Calculated properties

Crystal, System, Method, Remark, Net Ir growth per cycle (300 °C) [atoms/nm²]
"ABC-type thermal ALD of Ir on Ir(111) (A = IrCl(CO)3, B = O2, C = NH3)", "doses: 10 Pa for 2 s then 100 Pa for 10 s then 100 Pa for 10 s, with 5 s purges", a mean-field microkinetic model on rev-vdW-DF2 (worse than guessing on published processes), "this model missed its lab check; the model has no sink for the precursor's carbon, so any that stays limits growth; by-products leave only because the model's crowding weakens their binding; unlimited, CVD-like growth from an endless supply of gas", 46